First-principles data

Crystal; System; Functional; Remark; Change in standard Gibbs free energy at 25 °C [kJ/mol]
aqueous conversion of [Ti(C6H11NO4)(OH)2] (distorted octahedral, singlet, ligand bound by 1 alcohol O, 1 alcohol OH, 1 amine N and 1 carboxyl O, protonated at coordinated alcohol O) to [Ti(C6H10NO4)(OH)] (trigonal bipyramidal, singlet, ligand bound by 2 alcohol O, 1 amine N and 1 carboxyl O); "balanced by liquid water; ligand, in any protonation state: bicinate"; ωB97M-V/SMD//B3LYP-D4 with no outer waters; not checked against measurements; 6.6
aqueous conversion of [Fe(NH2OH)3(H2O)3]³⁺ (octahedral, sextet, ligand bound by 3 O on N, protonated at amine N ×3) to [Fe(NH2OH)3(H2O)3]³⁺ (octahedral, doublet, ligand bound by 3 O on N, protonated at amine N ×3); ligand, in any protonation state: hydroxylamine; LC-ωPBE-D3(BJ)/SMD//B3LYP-D4 with no outer waters; not checked against measurements; 58.0